a bilayer of ZrSSe (Se-Zr-S from the bottom) on SnS2 midway between AbC AcB and AbC BaC stacking, sites lettered from the bottom, anions in capitals, strained to a common lattice / rev-vdW-DF2 (remark: not checked against measurements) / electrostatic potential step (vacuum above minus below) 39.1 mV
amorphous InGaZnO4 of low density (5.53 g/cm³), In atom (bonded to 5 O; 2.53 Å from the defect) at interstitial H (charge +1; as a hydroxyl; nearest metals In at 2.5 Å, In at 2.6 Å, Ga at 2.9 Å, In at 3.2 Å and In at 3.5 Å) / r2SCAN meta-GGA (remark: such values missed their lab check, which had only other elements; a learned potential made the glass) / quadrupole coupling C_Q of ¹¹⁵In 334 MHz / field-gradient asymmetry η 0.44
β-PbF2 (111) surface, reaction Pb* + F* + H2(g) → PbH* + HF(g) at a top Pb atom (originally bonded to 7 F), periodic surface cell, 1.35 nm² in area / ωB97M-V//r²SCAN+rVV10 (remark: not checked against measurements; may include a rearrangement of the surface) / reaction energy of the ligand's uptake 1.67 eV
thermal ALD of ZrSi2 on Si-terminated ZrSi2(021) (axes c < a < b) from ZrF4, then SiH3CH3, doses: 10 Pa for 2 s then 100 Pa for 10 s, with 5 s purges / a mean-field microkinetic model on rev-vdW-DF2 (worse than guessing on published processes) (remark: this model missed its lab check; saturation is unsure, as dense layers rebuild the surface; no growth of ZrSi2, with solid SiC favoured; that may be false, as this functional puts deposition too far uphill; growth may be false, as a reactant would probably just condense) / net Si growth per cycle (200 °C) 0.00 atoms/nm² / net Zr growth per cycle (200 °C) 0.00 atoms/nm²
rupture of the Si-O bond in Si(OH)3-OC2H5, a deposited SiO2 cluster model, by H3PO4 (aq), 3 additional explicit water molecules, 1 M etchant, associative mechanism / LC-ωPBE-D3(BJ)/SMD//B3LYP-D4 (remark: this method missed its lab check) / Gibbs energy of the reactant complex relative to the separated reactants (25 °C) 9.0 kJ/mol / Gibbs energy of the first transition state relative to the separated reactants (Si-O forms and H transfer, 25 °C) 59.3 kJ/mol / Gibbs energy of the intermediate relative to the separated reactants (adduct, 25 °C) 52.2 kJ/mol / Gibbs energy of the second transition state relative to the separated reactants (Si-O breaks, 25 °C) 58.9 kJ/mol / Gibbs energy of the product complex relative to the separated reactants (25 °C) 10.7 kJ/mol
AbA CaC AbA BcB CaC AbA-stacked 6-layer WS2, stacking notation starts at the bottom, capitals mark anions / HSE06-D3(BJ) on r²SCAN+rVV10 geometries (remark: not checked against measurements) / electrostatic potential step (vacuum above minus below) -148.4 mV / out-of-plane 2D polarization (positive upward) -1.314 pC/m
hydroxylated anatase TiO2(001) slab with 4.7 terminally bound OH per nm² of surface, surface O atom (bonded to Ti, and to Ti of the adsorbate; 0.1 Å below the adsorbate-free surface's top heavy atom; one of 2 alike) beside the adsorbed product of the step (O)2Ti(OiPr)2* + H2O → (O)2Ti(OH)(OiPr)* + iPrOH (earlier: Ti(OiPr)4 binds at O-H and loses OiPr as iPrOH, then the grafted group loses OiPr as iPrOH to another O-H), adsorbate coverage of 0.78 per nm² / r²SCAN+rVV10 (remark: the real surface's full reconstruction is left out; the product may have lower forms) / bond length O-Ti 1.78 Å / bond length O-Ti (to the adsorbate) 1.80 Å
cyclo[CCHCHCHCH]_ad + O_ad → cyclo[CCCHCHCH]_ad + OH_ad on the (100) surface of Rh / rev-vdW-DF2 (remark: this method missed its lab check) / activation barrier from the separately adsorbed reactants 1.12 eV
diffusion of the pair of substitutional Cl and a vacancy on N sites along the (11-21) twin boundary in WC-type TaN / GGA-PBEsol (remark: not checked against measurements; not relaxed in its magnetic state) / migration barrier in the easiest direction minus the bulk's 0.19 eV / migration barrier in the easiest direction minus the bulk's, plus the segregation energy -3.83 eV
wurtzite BeO (P63mc), B on Be's site next to B on Be's site, charge 0, atom: B with 3 O at 1.40 to 1.64 Å and 1 B at 1.73 Å, part of the defect / r²SCAN ΔSCF (remark: such values missed their lab check, which had only other elements) / core-level B 1s binding-energy shift (relative to B on Be's site at charge +1) -3.34 eV / initial-state part of the B 1s shift (relative to B on Be's site at charge +1) -2.90 eV / final-state (screening) part of the B 1s shift (relative to B on Be's site at charge +1) -0.44 eV
reaction Ni(tmeda)Cl* → NiCl* + tmeda* on Ni(111), tmeda: tetramethylethylenediamine / harmonic transition-state theory on r²SCAN+rVV10//rev-vdW-DF2 (remark: the same calculation in rev-vdW-DF2 missed its lab check on barriers; only an estimate, as no saddle converged) / log10 of the forward rate constant in s⁻¹ (200 °C) -0.4 / log10 of the forward rate constant in s⁻¹ (300 °C) 1.9 / log10 of the forward rate constant in s⁻¹ (400 °C) 3.6 / log10 of the backward rate constant in s⁻¹ (300 °C, per site at unit coverages) 9.5
zinc-blende ZnS(110) at 1 ML H2S (one per top Zn), a third of it split into SH and H, C atom (in C5H16NSi, which has no bond to the surface; bonded to 3 H and Si; one of 3 alike) of reacted SiMe3(NMe2) (turned into C5H16NSi (with H from the slab, with no bond to the surface)), adsorbate coverage of 0.82 per nm² / r²SCAN+rVV10 (remark: the surface is metastable, as it has a lower form; other products may be lower) / bond length C-H 1.09 Å / bond length C-Si 1.85 Å / height above the adsorbate-free surface's top heavy atom 3.7 Å
ferroelectric orthorhombic HfO2, (C_O + La_Hf) complex, charge 0, spin 1/2, on the O site with 4 Hf at a mean 2.18 Å, about C1 symmetry, nucleus: La with 7 O at 2.28 to 2.77 Å and 1 C at 2.58 Å, part of the defect, 2.58 Å from the atom with the most spin / DD-PBE0 on HSE06 geometries (remark: the electron may be partly the host's own; the isotropic part lacks core polarization) / isotropic ¹³⁹La hyperfine coupling a -16.0 MHz / axial ¹³⁹La hyperfine coupling b (A∥ = a + 2b) 7.48 MHz
vacuum-separated HfO2 (001) slab containing 6 cation layers and constructed from the monoclinic structure (space group P21/c), p(2×1), clean surfaces, 1 substitutional Ca at Hf sites with 1 O vacancy per 53 Å² cell, dopants in the middle of the film / PBEsol on r²SCAN+rVV10 geometries (remark: not checked against measurements) / solution energy (taking up rock-salt CaO and giving off monoclinic HfO2) 1.585 eV per Ca / magnitude of the change on doping in the vacuum-level step 0.27 eV
Sn_In + F near the interface of amorphous HfO2 on amorphous In2O3, 6.6 Å from interface 1 on the amorphous In2O3 side / HISS (remark: one site in one model; shallow levels aren't counted; the passivant doesn't stay bonded at the defect; includes a wider rearrangement of the stack) / stable charge with the Fermi level at the VBM of amorphous In2O3 2 e / stable charge with the Fermi level at the CBM of amorphous In2O3 0.00 e
bare Ta(110) surface, ordered monolayer of the sulfonic acid C8H18O3S (R-SO3H → RSO3* + ½ H2, R = octyl) / optB88-vdW on rev-vdW-DF2 geometries (remark: this kind of calculation missed its lab check) / packing density with the lowest energy per molecule (out of 3.72, 4.35 and 5.21) 4.35 molecules/nm²
NbN (Fm-3m, #225), pure shear stress on the (001) plane in the [100] direction / r2SCAN meta-GGA (remark: in r2SCAN the structure is unstable, or nearly so, even before it's strained) / volume change (at 11.4% shear strain) 0.1 % / volume change (at 11.8% shear strain) 0.1 % / volume change (at 12.2% shear strain) 0.1 % / volume change (at 14% shear strain) 0.1 %
Si(100)-2×1 with the dangling bond of every dimer atom saturated by one H, etch step (*Si)2(*SiH)Si(OCH3) + HCl(g) → (*Si)2SiCl(OCH3) + *SiH2 (HCl breaking the Si-Si dimer bond), simulation box with 1.18 nm² in-plane area / r²SCAN+rVV10 / Si-Cl distance at the transition state (a bond that the reaction forms) 3.16 Å / Si-H distance at the transition state (a bond that the reaction forms) 1.73 Å / Cl-H distance at the transition state (a bond that the reaction breaks) 1.80 Å / Si-Si distance at the transition state (a bond that the reaction breaks) 2.93 Å / lower bound on the transition state's imaginary frequency 691 cm-1
Mo2N (I4_1/amd, #141), unsupported Ø 0.93 nm nanowire with [100] axial orientation, made, 24 atoms per unit cell, composition Mo16N8, T = 300 K, transport along the wire axis / PBEsol + non-self-consistent spin-orbit coupling on rescaled r²SCAN geometries (remark: not checked against measurements) / ballistic conductance 5.05 G₀ / ballistic conductance per cross-sectional area 0.587 ×10¹⁵ S/m² / ratio to the bulk's ballistic conductance per area 0.624 / ratio to the bulk's conductivity (at the same constant relaxation time) 0.487
the reaction NiCl2* → NiCl* + Cl* on Ni/Si-terminated NiSi(111) precovered with 3.5 N(CH3)2 per nm², 1.16 nm² cell / harmonic transition-state theory on RPBE//rev-vdW-DF2 (remark: the layer rearranges into a higher form than its reference, and a lower one may exist; it may split as it lands) / log10 of the forward rate constant in s⁻¹ (200 °C) 8.7 / log10 of the forward rate constant in s⁻¹ (300 °C) 9.4 / log10 of the forward rate constant in s⁻¹ (400 °C) 9.8
the reaction 5 MoOCl4(g) + 13 SiH4(g) → Mo5Si3(s) + 5 SiCl4(g) + 5 SiO(g) + 26 H2(g) / ωB97M(2) with measured sublimation enthalpies and rev-vdW-DF2's formation energy of the solid (remark: the same calculation in ωB97M-V missed its lab check) / reaction enthalpy at 298 K -15.18 eV
NbSi2 (P6222), Be migration by the vacancy mechanism, on Si's site, paired with a vacancy of Si, rich limits set by the pure elements or spontaneous vacancies, ignoring other compounds / r2SCAN meta-GGA (remark: this method missed its lab check; diffusion in real samples may be far faster) / activation energy of diffusion with equilibrium vacancies (Nb-rich) 2.58 eV / activation energy of diffusion with equilibrium vacancies (Si-rich) 3.38 eV
amorphous indium gallium oxide with an atomic In:Ga ratio of 1:5, Ga atom (with a share of the trapped electrons; neighbours O at 1.89, 1.89 and 1.92 Å; nearest metal Ga at 2.45 Å; 2.78 Å from the defect) at interstitial H (charge -1; as a hydroxyl; nearest metals Ga at 2.3 Å, Ga at 2.8 Å, Ga at 2.8 Å, Ga at 2.8 Å and Ga at 3.2 Å) / HSE06 ΔSCF on r²SCAN geometries (remark: not checked against measurements; a learned potential made the glass; the structure isn't a minimum in HSE06; metals trap two of the electrons, and in HSE06 such forms are almost never as stable as charge +1; without the cell's charged background, about 0.2 eV higher per unit of positive charge) / core-level Ga 2p binding-energy shift (relative to its element's mean in the defect-free film) -0.98 eV
Nb in place of one Rh atom 3.3 Å below the Si-terminated MnP-type RhSi(011) surface, axes b < a < c / r²SCAN+rVV10 on rescaled rev-vdW-DF2 geometries (remark: the same calculation in rev-vdW-DF2 missed its lab check on pure metals) / substitution energy (Nb taken from solid Nb, Rh returned to solid Rh) 1.77 eV
a single O adatom on bare GaAs(110) / transition-state theory on PBEsol with r²SCAN+rVV10's prefactor (remark: the same calculation in r2SCAN+rVV10 missed its lab check on barriers; the saddle lies beneath the surface) / rate per path of hopping in the easiest direction (25 °C) 1.1e-16 s⁻¹ / rate per path of hopping in the easiest direction (100 °C) 6.8e-11 s⁻¹ / rate per path of hopping in the easiest direction (250 °C) 0.00029 s⁻¹ / rate per path of hopping in the easiest direction (400 °C) 1.4 s⁻¹
the second intermediate in the aqueous cleavage of the Si-N bond of Si(NH2)3-NH2 (a cluster model of silicon nitride) by F⁻, 3 further explicit waters, etchant at 1 mol/L, associative path; at this point: adduct / B3LYP-D4/C-PCM / Si-N distance (bond to the leaving group) 1.743 Å / angle between the new bond and the bond to the leaving group 92 degrees
initially bare Pd(111), after adsorbing 5.1 Br per nm², reaction Br(g) → Br(surface), 0.79 nm² cell / r²SCAN+rVV10 (remark: this method missed its lab check; its electronic state is in doubt; r2SCAN+rVV10's magnetism here may be an artefact) / mean reaction energy (from zero up to this coverage) -3.25 eV
Al3YN4 (Cm, #8), point defect Re_Y, ordered alloy / DD-RSH-CAM (remark: spin-orbit coupling matters here, and is left out; less sure for a partly filled d or f shell; the carriers may be the host's own; a charge may not be stable) / transition level above valence band (+4/+3) 0.59 eV / transition level below conduction band (+4/+3) 3.67 eV
initially bare tetragonal SrTiO3(001), SrO-ended, after replacing 0.8 O per nm² by S, reaction O(surface) + 1/2 S2(g) → S(surface) + 1/2 O2(g), periodic surface cell, 1.21 nm² in area / rev-vdW-DF2//r²SCAN+rVV10 (remark: not checked against measurements) / mean reaction energy (from zero up to this coverage) 0.44 eV
Al2Pt (Fm-3m, #225), cobalt diffusion by exchange with a vacancy, on the Al sublattice, in a pair with one Al vacancy / RPBE on r²SCAN geometries (remark: not checked against measurements) / solute-vacancy binding energy (positive if they attract) 0.30 eV
amorphous 1:1:2 indium-gallium-zinc oxide, O atom (bonded to 1 In, 1 Ga and 2 Zn; to 1 In and 2 Zn without the defect; 2.49 Å from the defect) at an O vacancy with one H 4.8 Å away (charge -1; as H on metal; the missing O was bonded to 1 In and 2 Zn; the metals nearest to the vacant site are In at 1.4 Å, Zn at 2.0 Å, Zn at 2.5 Å, Zn at 3.1 Å and Zn at 3.3 Å) / LAK on r²SCAN geometries (remark: such values missed their lab check; a learned potential made the glass; metals trap two of the electrons, and in HSE06 such forms are almost never as stable as charge +1) / quadrupole coupling C_Q of ¹⁷O -1.52 MHz
amorphous 1:3:6 indium-gallium-zinc oxide, Ga atom (bonded to 4 O; 3.74 Å from the defect) at an O vacancy (charge +2; the missing O was bonded to 2 Ga and 1 Zn; nearest metals Ga at 2.0 Å, Zn at 2.5 Å, Zn at 3.1 Å, Ga at 3.2 Å and Zn at 3.4 Å) / r2SCAN meta-GGA (remark: not checked against measurements; a learned potential made the glass; includes a lasting rearrangement of the glass; without the cell's charged background, about 0.2 eV higher per unit of positive charge; with the core hole its sign may differ) / initial-state Ga 1s binding-energy shift (relative to its element's mean in the defect-free film) 0.22 eV / initial-state Ga 1s binding-energy shift (relative to the same atom without the defect) 0.21 eV